Simulation summary

With transition-state theory on rev-vdW-DF2//r2SCAN+rVV10, we obtain for iodoethane adsorbed on bare TiN(100) (1.16 nm² cell) (remark: not checked against measurements) an Arrhenius activation energy E<sub>a</sub>,des for desorption of the intact molecule, T = 250 °C of 0.50 eV, a base-10 logarithm of the rate constant for desorption of the intact molecule in s⁻¹ at 150 °C of 10.1, a base-10 logarithm of the rate constant for desorption of the intact molecule in s⁻¹ at 250 °C of 11.3, a base-10 logarithm of the rate constant for desorption of the intact molecule in s⁻¹ at 350 °C of 12.1 and a base-10 logarithm of the rate constant for desorption of the intact molecule in s⁻¹ at 450 °C of 12.6.